Calculated properties

| Compound | Space group | Case | Method | Remark | Result |
|---|---|---|---|---|---|
| NiPdGe | No. 129 | uniaxially strained by +1% along [001] | r²SCAN | - | density of states within about 0.2 eV of the Fermi level 0.167 states/eV per atom; Drude plasma energy (mean over directions) 3.339 eV; Drude plasma energy (in the basal plane) 3.381 eV; Drude plasma energy (along c) 3.253 eV; resistivity times mean free path, ρλ (mean over directions) 28.28 10⁻¹⁶ Ω m²; resistivity times mean free path, ρλ (in the basal plane) 26.64 10⁻¹⁶ Ω m² |
| AuSrSi | No. 187 | - | HSE | - | density of states within about 0.2 eV of the Fermi level 0.447 states/eV per atom; mean Fermi velocity 6.641 10⁵ m/s; shear modulus (Hill average) 30.57 GPa; Young's modulus (Hill average) 79.24 GPa; elastic constant C11 128.4 GPa; elastic constant C12 58.96 GPa |
| Sn₂Cu₂Ni | No. 187 | +3.6% [11̄00]/[0001] shear strain | HSE | - | density of states within about 0.2 eV of the Fermi level 0.198 states/eV per atom; energy relative to the unstrained cell 3.830 meV/atom; shear stress 1.963 GPa |
| Y2Co2RhPb | C2/m | - | GGA-PBEsol | - | density of states within about 0.2 eV of the Fermi level 0.990 states/eV per atom; spin polarisation near the Fermi level -37.55 %; shear modulus (Hill average) 41.68 GPa; Young's modulus (Hill average) 112.2 GPa; largest spin moment on one atom 0.527 μB; Poisson's ratio (Hill average) 0.346 |
| YLaAgCu | F-43m | - | HSE | - | density of states within about 0.2 eV of the Fermi level 0.538 states/eV per atom |
| Zr₃As | No. 223 | - | HISS | - | density of states within about 0.2 eV of the Fermi level 1.009 states/eV per atom; shear modulus (Hill average) 36.93 GPa; Young's modulus (Hill average) 99.88 GPa; elastic constant C11 221.3 GPa; elastic constant C12 58.29 GPa; elastic constant C44 20.34 GPa |
| ZrIrLiAl | F-43m | - | HSE | - | density of states within about 0.2 eV of the Fermi level 0.821 states/eV per atom; mean Fermi velocity 2.884 10⁵ m/s; shear modulus (Hill average) 66.97 GPa; Young's modulus (Hill average) 174.7 GPa; elastic constant C11 215.7 GPa; elastic constant C12 115.2 GPa |
| NbSiAs | P4/nmm | -1% biaxial strain in the (110) plane | r²SCAN | - | density of states within about 0.2 eV of the Fermi level 0.182 states/eV per atom; Drude plasma energy (mean over directions) 2.226 eV; resistivity times mean free path, ρλ (mean over directions) 46.64 10⁻¹⁶ Ω m²; energy relative to the unstrained cell 4.079 meV/atom; mean in-plane stress, positive in tension -4.135 GPa |
| NiNa₂Sr₂O₂Se₂ | No. 139 | - | GGA-PBEsol | - | density of states within about 0.2 eV of the Fermi level 0.391 states/eV per atom; spin polarisation near the Fermi level -66.29 %; shear modulus (Hill average) 33.68 GPa; Young's modulus (Hill average) 85.73 GPa; elastic constant C11 108.5 GPa; elastic constant C12 61.93 GPa |
| Ti₅S₄ | No. 87 | - | HSE | - | density of states within about 0.2 eV of the Fermi level 0.569 states/eV per atom |
| HfV4W | F-43m | - | r2SCAN+SOC | - | density of states within about 0.2 eV of the Fermi level 1.358 states/eV per atom |
| ZnAu₂Al₃ | No. 123 | - | HSE | - | density of states within about 0.2 eV of the Fermi level 0.231 states/eV per atom |
| Al₂PtHf₆ | No. 189 | - | HISS | - | density of states within about 0.2 eV of the Fermi level 0.522 states/eV per atom |
| SnTaSSe₃ | No. 156 | - | rev-vdW-DF2 | - | density of states within about 0.2 eV of the Fermi level 0.380 states/eV per atom |
| Al₂Cu₃PdZr₂ | No. 156 | - | r²SCAN | - | density of states within about 0.2 eV of the Fermi level 0.365 states/eV per atom |
| Ga₄Ti₂Lu | No. 139 | - | r2SCAN+D3(BJ)-ATM | - | density of states within about 0.2 eV of the Fermi level 0.692 states/eV per atom |
| VTaSi₄ | No. 8 | in the unit cell of TaNbSi₄ | HSE | - | density of states within about 0.2 eV of the Fermi level 0.452 states/eV per atom |
| Mo₃Ti | No. 71 | - | LDA | - | density of states within about 0.2 eV of the Fermi level 0.635 states/eV per atom; mean Fermi velocity 5.344 10⁵ m/s |
| Ni₅SbTe₂ | No. 139 | under 8 GPa pressure | LDA | - | density of states within about 0.2 eV of the Fermi level 0.649 states/eV per atom |
| Pb₂PtCaO₆ | No. 65 | +4.5% uniaxial deformation along [100], cell otherwise fixed | MS-B86bl | doubtful: the average over energy may be far from the value at the Fermi level itself, and can even change the other way | density of states within about 0.2 eV of the Fermi level 0.373 states/eV per atom |
| MoW₂Nb₃ | No. 10 | uniaxially strained by +2.25% along [001] | r2SCAN+SOC | - | density of states within about 0.2 eV of the Fermi level 0.634 states/eV per atom |
| Co₂Pd₃Mg | No. 164 | - | GGA-PBEsol | - | density of states within about 0.2 eV of the Fermi level 1.212 states/eV per atom; spin polarisation near the Fermi level -80.61 %; largest spin moment on one atom 1.919 μB |
| GaZnY₂ | No. 38 | - | r2SCAN+SOC | - | density of states within about 0.2 eV of the Fermi level 0.857 states/eV per atom; mean Fermi velocity 2.979 10⁵ m/s |
| Al₃Cd₅ | No. 123 | - | GGA-PBEsol | - | density of states within about 0.2 eV of the Fermi level 0.338 states/eV per atom |